At the PET-OMat-S (machine-learned potential) level, monoclinic YSc2In3N6 (space group No. 8) (remark: without LO-TO splitting) shows a highest optical phonon frequency at Γ of 575 cm⁻¹.